Zr4GeC2As (space group P-6m2) | PET-OMat-S (machine-learned potential) | wavenumber of the lowest-lying optical phonon at the Brillouin zone centre (negative if imaginary) 86.84 cm⁻¹
Cr₈Ru (space group I4/mmm) | r2SCAN | wavenumber of the lowest-lying optical phonon at the Brillouin zone centre (negative if imaginary) 160.2 cm⁻¹